First-principles data

HSE06 hybrid DFT run on TaSi2C3 (Cm, #8), point defect Sc(Ta) (site 2 of 2), 1 in 6 (remark: doubtful: it includes the strain energy of another functional's geometry) finished: substitution energy = -1.38 eV
r2SCAN meta-GGA run on (100) Mn2BaGe2 surface (I4/mmm, #139), 8.1 Å film (remark: doubtful: it includes the strain energy of another functional's geometry) finished: E_surf = 1.05 J/m²
r2SCAN meta-GGA run on Hf6ZrCN6 (Cm) finished: density of states N(E) averaged over approximately EF ± 0.4 eV = 0.266 states/eV per atom
HSE06 hybrid DFT run on AlTi2C MAX phase (P63/mmc, #194), point defect Ir(Al), 25% Ir finished: density of states N(E) averaged over approximately EF ± 0.4 eV = 0.332 states/eV per atom